- amorphous TiSi2O6, one Kr atom, at one cell's bottleneck, in a ring of 2 Ti, 4 Si and 6 O atoms, centred 2.2 Å from the nearest atom of the undisturbed glass, closest contact Kr to O 2.73 Å, at the transition state: r2SCAN+rVV10 (remark: a learned potential made the glass; bonds of the glass change) highest harmonic frequency from the guest-only partial Hessian 190 cm-1, harmonic wavenumber ν̃ of the 2nd highest guest mode in a rigid glass matrix 160 cm-1